Within HSEsol, double perovskite Cs2CuSbBr6 is found to have a theoretical energy band gap of 1.1 eV.
Within hybrid DFT (HSE06), Mn2SeS (space group I-42d) is found to have a theoretical energy band gap of 3.4 eV.